Calculated properties

Calculations on Hf5Ge3 (P63/mcm) with N12 yield a mean density of states in a window of roughly ±0.4 eV centred on E_F of 0.515 states/eV per atom.
Calculations on neutral As_Ga (site 1 of 4) in AlGa2N2As (Pm) (24-atom cell) with mTASK yield a mean density of states in a window of roughly ±0.4 eV centred on E_F of 0.037 states/eV per atom.